Calculated properties

K3S6Tl2U (P-1, #2) was studied in HSE06, where its largest sphere-integrated U moment magnitude equals 1.11 Bohr magnetons.